Simulation summary

Crystal; Symmetry; System; Functional; DOS near EF (about ±0.2 eV) [states/eV per atom]; Fermi velocity averaged over the Fermi surface [10⁵ m/s]; E_strained − E_unstrained [meV/atom]; Stress along the uniaxial loading direction (positive for tension) [GPa]
D022 TaPd3; I4/mmm; +1.2% uniaxial strain along [100]; hybrid DFT (HSE06); 0.272; 6.855; 1.097; 1.966